In-site Ti (Ti_In) in silver indium disulfide in P3m1 (site fraction 1/9) was studied in DFT (PBEsol), where its a-axis lattice constant equals 4.071 angstrom, its unit cell dimension c equals 6.639 angstrom, its average distance from the impurity site to the 4 nearest atoms equals 2.328 angstrom and its per-atom volume change ΔV/V0 equals -1.227 %.

lithium nitrate in R-3c was studied in HSE06@PBE, where its calculated largest eigenvalue gap in the neighborhood of the Fermi level equals 5.308 eV and its calculated energy gap between occupied and unoccupied states equals 5.308 eV.

Within DFT (PBE), In-site Si (Si_In) (next to 1 S and 3 Te) in In2Te2S in Cm (site fraction 1/12) is found to have a substitution energy E_sub of 1.15 eV.

Within optB88-vdW, wurtzite magnesium selenide(11-20) surface (8.4 Å slab) (remark: doubtful: it includes the strain energy of another functional's geometry) is found to have a surface energy of 0.60 J/m2.

Within DFT (PBEsol), a neutral Li interstitial in Ba2LaTaO6 in R-3 (30-atom cell, from the pure elements) (remark: doubtful: it includes the strain energy of another functional's geometry) is found to have a ΔEf of 1.52 eV.

ordered W0.5Mo0.5Ge0.5Si1.5(010) surface in Amm2 (9.2 Å slab) was studied in DFT (PBE), where its WF equals 4.31 eV.

Ti-site Al (Al_Ti) in titanium(IV) oxide in P6222 (site fraction 1/9) was studied in PET-OMat-S (machine-learned potential), where its substitution energy E_sub equals 2.40 eV.

P-site Si (Si_P) in Na3As-type trisodium phosphide (site fraction 1/6) was studied in DFT (PBEsol), where its net spin magnetisation per cell equals 1 μ_B and its maximum site-projected spin moment equals 0.158 μ_B.

A 2D sheet of ordered Sn0.25Si0.75SSe was studied in DFT (PBE) (remark: doubtful), where its conduction band minimum below the vacuum level equals 5.77 eV.

Within DFT-LDA, a 2D sheet of CuSnO2 in P4mm (4 monolayers) is found to have a DOS(EF) of 0.371 states/eV per atom.

Within WC, α-cristobalite-like carbon dioxide(001) surface (9.9 Å slab) is found to have a surface energy of -0.15 J/m2.

Within DFT (PBEsol), NiCoFe2 in P4/mmm is found to have an average volume per atom of 11.0 Å3/atom.

Within DFT (PBEsol), BaMoP2O8 in C2/m is found to have a net magnetic moment μ of 0.17 μ_B/atom.

Within r2SCAN+rVV10, a 2D sheet of BiLaO2I2 in P4mm (1L) is found to have an energy of cleavage of 0.28 J/m2.

Within vdW-DF-cx, rhodium monogermanide(001) surface in Pnma (6.5 Å slab) is found to have a WF of 4.82 eV.

Ni4MgS6 in R-3 was studied in DFT (PBEsol), where its E_form equals -0.50 eV/atom.

Within DFT (PBE), a 2D sheet of ordered Mo0.5W0.5S2 is found to have a conduction band minimum below the vacuum level of 3.96 eV.

Within DFT (PBE), Sn3Cd3Ni2Ag2 in Pm is found to have a theoretical density of 8.296 g/cm3, a mean nearest-neighbor separation of 2.702 angstrom, an a-axis lattice constant of 5.546 angstrom, a length of lattice vector b of 4.530 angstrom, a unit cell dimension c of 8.178 angstrom and a conventional unit cell angle β of 90.22 deg.

ordered PbTe0.25S0.25Se0.5 in I4/mmm was studied in DFT (PBEsol), where its G_Hill equals 28.62 GPa, its E_Hill equals 72.51 GPa, its largest normal-mode wavenumber at the simulation cell's Brillouin-zone center equals 182.5 1/cm, its Poisson's ratio νH in the Hill approximation equals 0.267, its longitudinal wave speed cL in a polycrystal equals 3.319 km/s and its shear sound speed (polycrystalline) equals 1.871 km/s.

Within PBE0@PBE, the (11-20) surface of ferroelectric LiTaO3 in R3c (10.3 Å film) is found to have a calculated energy gap of 6.00 eV. As measured, bulk LiTaO3 (R3c) has a band gap of 4.7 eV.

rhombohedral Bi in R-3m was studied in DFT-LDA (remark: doubtful), where its N(E) within ~0.4 eV of EF equals 0.204 states/eV per atom.

Al3Cu4AgPt2(010) surface in Cm (6.3 Å slab) was studied in DFT (r2SCAN), where its N(E) within ~0.2 eV of EF equals 0.438 states/eV per atom.

Ir6MoTi5 in Pm was studied in DFT (r2SCAN), where its N(E) within ~0.4 eV of EF equals 0.593 states/eV per atom.

Within SevenNet-0 (machine-learned potential), V3NbO8 in P2/m is found to have an average volume per atom of 11.0 Å3/atom.

CSi4 in C2/m was studied in DFT (PBEsol), where its N(E) within ~0.2 eV of EF equals 0.105 states/eV per atom.

orthorhombic platinum monosilicide(001) surface (14.8 Å slab) was studied in DFT (PBE), where its WF equals 4.75 eV. In experiments on PtSi (Pnma), the work function is 5.4 eV (300 K).

Within WC, TaTiSi4 in P21/m is found to have an E_form of -0.50 eV/atom.

Within DFT (PBEsol), SrBa2Si6 in P-3m1 is found to have a lowest Γ-point phonon frequency excluding acoustic modes (imaginary reported as negative) of 65.16 1/cm.

A 2D sheet of SnCdI3Br in Cm (1L) was studied in rev-vdW-DF2, where its calculated Eg^dir equals 2.258 eV.

D022 vanadium trialuminide(100) surface (3.8 Å slab) was studied in DFT (r2SCAN), where its WF equals 4.46 eV.

A neutral missing As atom (v_As) (next to 1 Ga and 3 In) in ordered In0.75Ga0.25P0.5As0.5 in Pm (supercell of 32 atoms) was studied in DFT (PBE) (remark: doubtful), where its net spin magnetisation per cell equals 0.328 μ_B and its maximum site-projected spin moment equals 0.073 μ_B.

Sn-site P (P_Sn) in inverse perovskite SnSr3O (site fraction 1/7) was studied in DFT (PBEsol), where its substitution energy E_sub equals 0.40 eV.